Simulation summary

With DFT-LDA, we obtain for orthorhombic GaBiS₄ [Cmmm, orthorhombic] a softest optical mode frequency at q = 0 (negative if unstable) of -108.2 cm-1.
With EAM (force field), we obtain for tetragonal FeAu₃ [I4/mmm, tetragonal] a softest optical mode frequency at q = 0 (negative if unstable) of 89.12 cm-1.